r2SCAN+U run on Ba2V3O9 in P21 finished: energy gain ΔE of the spin-spiral (SS) state vs. the lowest collinear state = 0.0 meV per magnetic atom, angular deviation δθ from collinearity for the nearest twisted spin pair in the magnetic spiral = 0.00 deg, spin-spiral rotation angle per unit length = 0 ° per nm
r²SCAN run on Na3PaF8 in I4/mmm, No. 139 finished: K_0 = 49 GPa
r²SCAN run on HfTa2B4 in Immm, No. 71, (017)-oriented surface finished: surface energy σ = 3.55 J/m²
derived from r2SCAN and from diffusion Monte Carlo on cohesion (with LDA's fixed nodes) run on orthorhombic perovskite ScAlO3 finished: DMC cohesive energy density = 0.722 eV/Å³
r²SCAN run on tetragonal Fe2B, (211)-oriented surface finished: work function = 4.71 eV; vs measured: Fe2B (I4/mcm): work function 3.3 eV
r2SCAN+rVV10 run on C5H10N2F2 in C2/c, No. 15 finished: ρ_calc = 1.48 g cm⁻³, decomposition energy ΔE_d (compound minus competing phases) = 262 meV per atom, atomisation energy per atom = 4.24 eV atom⁻¹
r²SCAN run on NaAu3O4 in Pm-3n, No. 223 finished: E_form = -0.48 eV atom⁻¹
r2SCAN+rVV10 run on β-white P finished: K_0 = 10 GPa; vs measured: P (red): bulk modulus 10.9 GPa (298 K)